With HSE06 hybrid DFT, we obtain for the N$_\text{O}$–Zn$_\text{Al}$ pair in α-aluminum(III) oxide (charge -1, spin 1/2, about C1 symmetry, nucleus: N with 3 Al at 1.86 to 1.94 Å and 1 Zn at 2.20 Å, part of the defect and with the most spin) a local p-channel spin population (PAW-sphere projection) of 0.513 electrons.
Calculations on the N$_\text{O}$–Ta$_\text{Hf}$ pair in monoclinic hafnium(IV) oxide (space group P2$_{1}$/c) (charge +1, spin 1/2, on the O site with 3 Hf at a mean 2.08 Å, about C1 symmetry, nucleus: N with 1 Ta at 2.02 Å and 2 Hf at 2.16 to 2.22 Å, part of the defect and with the most spin) with HSE06 hybrid DFT (remark: this charge is never the stable one) yield a local p-channel spin population (PAW-sphere projection) of 0.514 electrons.
Calculations on the Sc$_\text{Hf}$–Ta$_\text{Hf}$ pair in HfZrO$_{4}$ (hafnium zirconate) (space group Pc) (polar orthorhombic phase, Hf and Zr in alternate (001) planes, charge +1, spin 1/2, about C1 symmetry, nucleus: O with 2 Hf at 2.04 to 2.22 Å and 1 Zr at 2.15 Å, 2.56 Å from the atom with the most spin) with HSE06 hybrid DFT yield a local p-channel spin population (PAW-sphere projection) of 0.088 electrons.
Calculations on C on N's site next to O on N's site in BN (space group F-43m) (charge +1, spin 1/2, about C1 symmetry, nucleus: N with 4 B at 1.56 to 1.59 Å, 2.51 Å from the atom with the most spin) with HSE06 hybrid DFT yield a local p-channel spin population (PAW-sphere projection) of 0.039 electrons.
With HSE06 hybrid DFT, we obtain for In on Ga's site next to a vacancy of N in wurtzite GaN (space group P63mc) (charge 0, spin 1/2, about Cs symmetry, nucleus: N with 4 Ga at 1.93 to 1.95 Å, 1.95 Å from the atom with the most spin) a local p-channel spin population (PAW-sphere projection) of 0.052 electrons.
With HSE06 hybrid DFT, we obtain for the Ca$_\text{Al}$–Vac$_\text{N}$ pair in 2H-aluminium nitride (charge -1, spin 1/2, about C1 symmetry, nucleus: N with 4 Al at 1.86 to 1.91 Å, 4.91 Å from the atom with the most spin) a local p-channel spin population (PAW-sphere projection) of 0.028 electrons.
With HSE06 hybrid DFT, we obtain for Mg on Zr's site next to interstitial H in monoclinic ZrO2 (space group P21/c) (charge 0, spin 1/2, about C1 symmetry, nucleus: O with 1 H at 1.74 Å, 2 Zr at 2.07 to 2.12 Å and 1 Mg at 2.11 Å, 2.7 Å from the atom with the most spin) (remark: this charge is never the stable one) a local p-channel spin population (PAW-sphere projection) of 0.030 electrons.
With HSE06 hybrid DFT, we obtain for the Be$_\text{Ga}$–C$_\text{O}$ pair in monoclinic gallium sesquioxide (charge 0, spin 1/2, on the Ga site with 4 O at a mean 1.84 Å and the O site with 3 Ga at a mean 1.87 Å, about C1 symmetry, nucleus: O with 1 C at 1.47 Å and 3 Ga at 1.99 to 2.23 Å, 1.47 Å from the atom with the most spin) (remark: this charge is never the stable one) a local p-channel spin population (PAW-sphere projection) of 0.028 electrons.
Calculations on the Ti$_\text{Hf}$–H$_\text{i}$ pair in HfSiO$_{4}$ (hafnium(IV) silicate) (space group I4$_{1}$/amd) (charge 0, spin 1/2, about C1 symmetry, nucleus: O with 1 Si at 1.61 Å, 1 Ti at 2.03 Å and 1 Hf at 2.20 Å, 2.03 Å from the atom with the most spin) with HSE06 hybrid DFT yield a local p-channel spin population (PAW-sphere projection) of 0.005 electrons.